trigonal Cu2Al3 [P-3m1], antisite mixing between the sublattices, long-range atomic order 0.00, ordered limit 1, random limit 0
functional: PBEsol
remark: the lattice partly rebuilt itself on relaxing; a cell changed shape, which a film might not allow; not fully relaxed
typical Cu–Cu NN distance: 2.50 Å
typical nearest-neighbor distance from Cu to Al: 2.45 Å
typical Al–Al NN distance: 2.66 Å